First-principles data

1. rhombohedral Ag4ZrAs3 (R-3m): r2SCAN+rVV10 density 7.80 g/cm³, energy above competing phases 182 meV/atom, cohesive energy 3.67 eV/atom, states at Fermi level 0.24 per eV per atom
2. orthorhombic Th2MnCN2 (Immm), double counting: following, bands: pbesol, kelvin: 600: PBEsol+DMFT at 600 K magnetic ions' share of the states at the poorer edge of the gap by DMFT, taken as 0 if there is no gap or a wide band sets it 0.00 %
3. ZrMo2O5 (C2): r2SCAN meta-GGA volume 12.1 Å³ per atom
4. cubic SnNiV6 (Pm-3): r2SCAN meta-GGA energy of formation -0.06 eV per atom